Calculations on the (100) surface of NaLi3Ag2Sb2 (P-4m2) with r2SCAN+rVV10 yield a surface energy of 0.6 J/m². Calculations on CaAg2GeTe4 (I-42m) (temperature: 900, bands: hse06, carriers: holes, doping: 19) with perturbation theory (r2SCAN) yield an electronic permittivity, as AMSET was given it of 8.5.